First-principles data

DFT (LDA) predicts that Hf₂Ti₃N₅ (I4/mmm, No. 139) has a density of states within about 0.2 eV of the Fermi level of 0.387 states/eV per atom.